Compound & Symmetry & Case & Method & Remark & Result \\
\hline
NiSi$_2$ & #225 & C bound to the Ni vacancy, C with 4 Si neighbors, incl. vacancy formation, μ_C from diamond, μ_Ni from pure Ni & r²SCAN+rVV10 on rescaled r²SCAN geometries & not checked against measurements & solution energy without ZPE correction 4.40 eV \\
otherwise H-covered Si(001)-2×1 & - & band of the Ge-H stretch of GeH bonded to Ge and two Si (one mode per cell) at the reacting site before the step Br* + H* → HBr(g) (at the two atoms of one dimer (Ge-Br and Ge-H)), 2.4 nm² cell & PBEsol & not checked against measurements; rough, from few k-points & total in-plane IR intensity per cell (both components added) 28 km/mol \\
hydroxylated α-Al2O3(0001), with 15.3 bridging OH per nm² & - & loss peak (mostly the symmetric C-H stretch of CH3 bonded to N) in the infrared difference spectrum (after less before, reacting groups only, field normal to the surface, 20 cm-1 line width) of the step O-H* + O-SiMe2(NMe2)* → (O)2SiMe2* + HNMe2 (earlier: SiMe2(NMe2)2 binds at O-H and loses NMe2 as HNMe2), 1.4 nm² cell & r²SCAN+rVV10 & not checked against measurements; the product may have lower forms & IR band strength lost per cell, taken as that of one line with the same peak amplitude 150 km/mol \\
aqueous species Zn(C$_{10}$H$_{13}$N$_2$O$_8$)⁻ & - & octahedral, singlet, ligand bound by 2 amine N and 4 carboxyl O, protonated at carboxyl O; ligand, in any protonation state: ethylenediaminetetraacetate & ωB97M-V/SMD//B3LYP-D4 with 12 explicit outer waters & - & combined IAO charge of all outer-sphere H2O molecules -0.44 e \\
Ga-Zn-O in the amorphous phase (Ga:Zn at. ratio 1:1) & - & O atom (of a hydroxyl; neighbours Ga at 1.93 Å (which has 5 O), Zn at 2.02 Å (5 O), Zn at 2.14 Å (4 O); H at 0.983 Å; 0.98 Å from the defect) at interstitial H (charge +1; as a hydroxyl; nearest metals Zn at 2.3 Å, Ga at 2.6 Å, Ga at 2.6 Å, Zn at 2.6 Å and Zn at 2.7 Å) & r²SCAN & such values missed their lab check; a learned potential made the glass & C_Q (e²qQ/h) of ¹⁷O -5.44 MHz; η$_Q$ 0.47 \\
quartz-type GeO$_2$ & - & Al$_\text{Ge}$–H$_\text{i}$ complex, charge-state-specific ground-state geometry & HSE06 & the supercell may bias an open shell's anisotropy; not checked against measurements & ΔE$_{form}$ at ε$_{vol}$ = -1.5% (hydrostatic), q = +1, E$_F$ at VBM 9 meV; ΔE$_{form}$ at ε$_{vol}$ = +1.5% (hydrostatic), q = +1, E$_F$ at VBM -10 meV; change in defect formation energy at -2% biaxial strain in the (001) plane for charge state +1, with the Fermi level at the VBM 7 meV; change in defect formation energy at +2% biaxial strain in the (001) plane for charge state +1, with the Fermi level at the VBM 0 meV; ΔE$_{form}$ (-1% strain, uniaxial stress ∥ [100], q = +1, E$_F$ at VBM, most stable orientation) -12 meV; ΔE$_{form}$ (+1% strain, uniaxial stress ∥ [100], q = +1, E$_F$ at VBM, most stable orientation) -17 meV \\
O at the coincidence interface of Mo(110) with two sheets of graphene & - & one solute atom per 1.12 nm², matched at 16:22 surface cells, rotated by 6.2°, graphene strained by -0.1% and -2.6% & rev-vdW-DF2 & the same calculation in r2SCAN missed its lab check; an idealized interface, with no sites tried inside the graphene & strengthening/embrittling energy per solute atom in the Rice-Wang model (solute on the cleaved graphene face, embrittling when negative) 4.02 eV \\
the reaction Al(CH2CHCH2)(C2H5)2* → Al(CH2CHCH2)(C2H5)* + C2H5* on Al-terminated NiAl(100) & - & - & r²SCAN+rVV10//rev-vdW-DF2 & this method puts whole depositions too far uphill & reaction energy with each species adsorbed separately -0.76 eV \\